Crystal	Symmetry	System	Functional	Remark	Result	expt.
fcc Fe	Fm-3m	-	PBE+D2	-	density of states within about 0.2 eV of the Fermi level 1.621 states/eV per atom; mean Fermi velocity 3.799 10⁵ m/s; spin polarisation near the Fermi level -8.20 %; largest spin moment on one atom 0.449 μB	ordered moment 0.7 μB (fcc, for Fe, metastable fcc phase)
monoclinic In₂Al₂PAs₃	No. 8	-1.6% [010] uniaxial strain	GGA-PBEsol	-	lattice constant a 13.70 Å; lattice constant b 4.045 Å; lattice constant c 7.174 Å; density 4.571 g/cm³; mean distance to the nearest neighbour 2.462 Å; shortest distance from P to its first shell of neighbours 2.402 Å	-
monoclinic Ti₃GeO₈	No. 10	-	rev-vdW-DF2	doubtful: it includes the strain energy of another functional's geometry	formation energy -2.88 eV/atom	-
B3 AlAs	-	pressure: 4 GPa	GW (G0W0@LDA)	-	calculated smallest direct gap 2.783 eV	AlAs (zincblende, F-43m) at ambient pressure: smallest direct gap 3.0 eV